With r2SCAN+SOC, we obtain for hole transport in orthorhombic C₁₀H₈CdCl₂N₂ (space group Pban) a Seebeck coefficient at 300 K (doping 1e+18 per cm³) of 681 μV/K, a Seebeck coefficient at 300 K (doping 1e+19 per cm³) of 483 μV/K, a Seebeck coefficient at 300 K (doping 1e+20 per cm³) of 284 μV/K and a Seebeck coefficient at 300 K (doping 1e+21 per cm³) of 91 μV/K.